compound	space group	functional	ΔHf [eV atom⁻¹]
SrSnSe3	P63mc	r²SCAN	-1.0
CuZn2AlSe4	I-42m	PET-OMat-S (machine-learned potential)	-0.7